Relaxed structures from a DFT study of the reaction O-Ti(OEt)3* + H2O → O-Ti(OH)(OEt)2* + EtOH (co-reactant's ligand exchange; following O-H* + Ti(OEt)4 → O-Ti(OEt)3* + EtOH; the grafted Ti is bonded to one O of the surface) on α-cristobalite SiO2(101) with 4.9 single silanols per nm²

They can include metastable forms, forms that only their symmetry keeps from distorting, and reference structures, such as a clean host or a free molecule. Many lattices were held, and may come from another functional. Learned potentials proposed many of the starting structures, and made any amorphous part.

A slab (4 C, 26 H, 67 O, 32 Si and 1 Ti atoms), relaxed in r2SCAN+rVV10 with the first 40 atoms held:
130
Lattice="12.8567 0 0 -2.0524 12.6918 0 0 0 25" pbc="T T F"
H 7.08 2.814 6
H 3.353 5.987 6
H -0.375 9.16 6
H 8.755 12.333 6
H 1.73 0.184 6.474
H 10.859 3.357 6.474
H 7.132 6.53 6.474
H 3.405 9.703 6.474
O 5.86 1.102 7.332
O 2.133 4.275 7.332
O 11.262 7.448 7.332
O 7.535 10.621 7.332
Si 6.589 2.542 7.355
Si 2.862 5.715 7.355
Si -0.866 8.888 7.355
Si 8.264 12.061 7.355
Si 2.254 0.294 7.843
O 9.266 0.518 7.774
Si 11.383 3.467 7.843
O 5.539 3.691 7.774
Si 7.656 6.64 7.843
O 1.812 6.864 7.774
Si 3.929 9.813 7.843
O 10.942 10.037 7.774
O 0 2.816 7.898
O 9.129 5.989 7.898
O 5.402 9.162 7.898
O 1.675 12.335 7.898
Si 5.232 0.017 8.345
O 2.383 1.84 8.29
Si 1.505 3.19 8.345
O 11.512 5.013 8.29
Si 10.634 6.363 8.345
O 7.785 8.186 8.29
Si 6.907 9.536 8.345
O 4.058 11.358 8.29
O 7.806 2.577 8.414
O 4.078 5.75 8.414
O 0.351 8.923 8.414
O 9.48 12.096 8.414
Si 10.774 11.238 8.847
Si 9.111 1.721 8.85
O 10.409 2.68 8.865
Si 5.378 4.891 8.853
O 6.68 5.849 8.866
Si 1.651 8.065 8.853
O 2.953 9.022 8.867
O -0.773 12.187 8.869
O 5.241 0.633 9.842
O 1.536 3.833 9.822
O 10.683 7.015 9.817
O 6.904 10.174 9.832
O 5.195 4.303 10.346
O 1.464 7.477 10.347
O 10.509 10.654 10.327
O 8.957 1.149 10.352
O 0.154 2.111 11.241
O 9.223 5.322 11.184
Si 10.005 6.738 11.247
Si 4.606 0.39 11.308
Si 0.894 3.554 11.27
O 5.471 8.511 11.266
Si 6.268 9.922 11.293
O 1.757 11.669 11.288
O -0.159 4.732 11.616
O 8.971 7.927 11.588
O 3.603 1.602 11.676
O 5.268 11.123 11.693
Si 11.053 10.809 11.84
Si 9.453 1.375 11.879
Si 5.692 4.516 11.874
Si 1.939 7.671 11.883
O -0.339 10.143 11.94
O 10.918 0.753 12.144
O 7.17 3.905 12.106
O 3.411 7.057 12.133
O 5.81 6.084 12.235
O 9.575 2.943 12.254
Si 8.712 4.302 12.341
O 2.044 9.232 12.282
Si 1.162 10.586 12.339
O -1.642 12.362 12.258
O 5.78 0.393 12.423
Si 12.48 1.076 12.379
O 2.057 3.605 12.388
O 11.156 6.74 12.385
Si 4.956 7.447 12.381
O 7.45 9.916 12.397
Si -0.381 5.875 12.743
Si 8.758 9.038 12.747
O 8.385 0.628 12.822
Si 3.375 2.755 12.8
O 4.661 3.741 12.845
O 0.89 6.871 12.825
O 10.036 10.027 12.829
Si 5.09 12.29 12.806
O -0.115 1.738 13.846
O 8.926 5.026 13.792
O 1.204 11.221 13.817
O 5.144 8.08 13.868
H 0.81 1.752 14.141
H 9.828 4.974 14.142
O 3.005 2.141 14.248
O -0.732 5.179 14.177
H 8.687 7.366 14.227
H 6.057 8.21 14.16
O 8.443 8.299 14.164
O 4.99 11.749 14.327
H -0.335 4.319 14.356
H 4.503 10.95 14.587
H 3.663 1.603 14.749
H 2.58 7.733 14.888
H -1.613 11.526 15.045
H -1.178 9.815 15.187
H 5.575 0.495 15.332
Ti 1.852 11.456 15.499
O 4.643 0.459 15.597
C -1.604 10.668 15.722
O 3.129 10.219 15.76
C 2.374 7.925 15.942
H 1.327 8.225 16.049
H 10.218 10.424 15.976
H 4.345 8.693 16.348
H 2.52 6.992 16.493
C 3.301 8.994 16.472
O 0.537 11.294 16.668
C -0.812 10.979 16.972
H 3.119 9.188 17.536
H -1.238 11.836 17.506
H -0.806 10.124 17.659

A slab (4 C, 26 H, 67 O, 32 Si and 1 Ti atoms), relaxed in r2SCAN+rVV10 with the first 40 atoms held:
130
Lattice="12.8567 0 0 -2.0524 12.6918 0 0 0 25" pbc="T T F"
H 7.08 2.814 6
H 3.353 5.987 6
H -0.375 9.16 6
H 8.755 12.333 6
H 1.73 0.184 6.474
H 10.859 3.357 6.474
H 7.132 6.53 6.474
H 3.405 9.703 6.474
O 5.86 1.102 7.332
O 2.133 4.275 7.332
O 11.262 7.448 7.332
O 7.535 10.621 7.332
Si 6.589 2.542 7.355
Si 2.862 5.715 7.355
Si -0.866 8.888 7.355
Si 8.264 12.061 7.355
Si 2.254 0.295 7.843
O 9.267 0.518 7.774
Si 11.383 3.467 7.843
O 5.539 3.691 7.774
Si 7.656 6.64 7.843
O 1.812 6.864 7.774
Si 3.929 9.813 7.843
O 10.941 10.037 7.774
O 0 2.816 7.898
O 9.129 5.989 7.898
O 5.402 9.162 7.898
O 1.675 12.335 7.898
Si 5.232 0.017 8.345
O 2.383 1.84 8.29
Si 1.505 3.19 8.345
O 11.512 5.013 8.29
Si 10.634 6.363 8.345
O 7.785 8.186 8.29
Si 6.907 9.536 8.345
O 4.058 11.358 8.29
O 7.806 2.577 8.414
O 4.078 5.75 8.414
O 0.351 8.923 8.414
O 9.481 12.096 8.414
Si 9.111 1.723 8.846
O 10.409 2.682 8.863
Si 5.379 4.892 8.851
O 6.679 5.85 8.865
Si 1.649 8.065 8.853
O 2.954 9.018 8.869
Si 10.775 11.238 8.851
O -0.772 12.186 8.868
O 5.261 0.615 9.848
O 1.55 3.828 9.824
O 10.681 7.02 9.814
O 6.885 10.164 9.835
O 8.955 1.152 10.343
O 5.193 4.308 10.347
O 1.445 7.478 10.348
O 10.516 10.673 10.343
O 0.155 2.1 11.224
O 9.174 5.361 11.171
Si 9.988 6.757 11.239
Si 4.623 0.374 11.311
Si 0.893 3.541 11.262
O 5.446 8.555 11.335
Si 6.254 9.966 11.308
O 1.76 11.661 11.303
O 3.607 1.597 11.628
O -0.164 4.718 11.594
O 8.981 7.965 11.58
O 5.279 11.19 11.688
Si 9.442 1.408 11.866
Si 5.682 4.523 11.876
Si 1.912 7.66 11.887
Si 11.048 10.826 11.863
O -0.343 10.166 11.97
O 10.902 0.772 12.134
O 7.157 3.917 12.119
O 3.386 7.045 12.123
O 9.587 2.984 12.207
O 5.791 6.095 12.237
Si 8.7 4.324 12.33
O 2.02 9.214 12.307
O -1.658 12.377 12.295
Si 12.459 1.091 12.376
O 2.047 3.586 12.395
O 11.142 6.718 12.375
Si 4.922 7.446 12.393
O 7.454 9.959 12.391
Si 1.165 10.593 12.369
O 5.758 0.398 12.459
Si -0.399 5.846 12.729
Si 8.744 9.064 12.748
O 8.362 0.708 12.815
Si 3.378 2.735 12.756
O 4.641 3.742 12.836
O 0.867 6.85 12.83
Si 5.098 12.33 12.847
O 10.035 10.039 12.852
O -0.152 1.802 13.828
O 8.928 5.039 13.783
O 5.062 8.025 13.918
O 1.256 11.204 13.856
H 9.831 4.975 14.129
O 8.388 8.304 14.144
H 0.758 1.753 14.159
O 3.026 2.053 14.195
H -0.443 4.197 14.238
O -0.734 5.115 14.15
H 8.662 7.38 14.216
H 5.963 8.205 14.223
O 5.104 11.769 14.339
H 3.533 1.277 14.463
H 11.429 8.29 14.484
H 4.493 11.081 14.686
H 3.894 9.113 14.904
O 3.506 9.903 15.326
Ti 1.762 10.436 15.465
H 0.427 7.067 15.649
C 11.396 8.115 15.562
H 10.805 7.215 15.752
O 0.721 9.077 15.845
H 10.895 8.966 16.029
C -0.064 7.932 16.108
H -0.952 12.379 16.116
H 2.014 1.169 16.465
O 1.592 11.718 16.702
C 1.579 0.271 16.909
H -0.08 7.779 17.194
H 0.805 0.578 17.618
C 0.59 12.144 17.611
H 0.146 11.263 18.092
H 3.136 0.044 18.391
